First-principles data

Within PBEsol ΔSCF on r²SCAN geometries, the complex formed by Au on a lattice site and interstitial Na (Au_Si–Na_i) in diamond cubic Si (charge -2, atom: Na with 9 Si at 2.52 to 2.76 Å and 1 Au at 2.55 Å, part of the defect) (remark: such values missed their lab check, which had only other elements; one k-point can split like atoms by about 0.3 eV) is found to have a core-level Na 1s binding-energy shift (relative to interstitial Na at charge +1) of -1.53 eV.
Within HSE06 ΔSCF on r²SCAN geometries, the complex formed by Na incorporated on the Zn sublattice and interstitial H (Na_Zn–H_i) in cubic ZnS (charge 0, atom: Na with 6 S at 2.53 to 3.13 Å and 3 Zn at 2.84 Å, part of the defect) (remark: such values missed their lab check, which had only other elements) is found to have a core-level Na 1s binding-energy shift (relative to Na on Zn's site at charge -1) of 1.10 eV.
Within PBEsol ΔSCF on r²SCAN geometries, Na on Mg's site next to a vacancy of O in MgO (Fm-3m) (charge -1, atom: Na with 5 O at 2.22 to 2.24 Å, part of the defect) (remark: such values missed their lab check, which had only other elements) is found to have a core-level Na 1s binding-energy shift (relative to Na on Mg's site at charge -1) of -0.14 eV.